Calculated properties

[rVV10] WHfS₂Te₂ in P3m1, Te-site Bi (Bi_Te) (next to 3 W), 1 in 8: electronic density of states near the Fermi level (within about 0.4 eV) = 0.570 states/eV per atom
[rSCAN] α-Na2IrO3, Bi substituting for Ir, 25% Bi: electronic density of states near the Fermi level (within about 0.4 eV) = 0.262 states/eV per atom, spin polarization near the Fermi level = -55.98 %, total spin magnetic moment of the cell = 2.057 Bohr magnetons, largest local spin magnetic moment μ_spin = 0.730 Bohr magnetons
[r²SCAN] TaV in Pm3̄m: electronic density of states near the Fermi level (within about 0.4 eV) = 1.461 states/eV per atom, intraband plasma frequency ωp (isotropic average) = 8.392 eV, orientationally averaged ρλ figure of merit = 3.852 10⁻¹⁶ Ω m²
[r2SCAN+SOC] L10 NiCu in P4/mmm, Ni-site Pt (Pt_Ni), 25% Pt (remark: doubtful: the average over energy may be far from the value at the Fermi level itself, and can even change the other way): electronic density of states near the Fermi level (within about 0.4 eV) = 0.976 states/eV per atom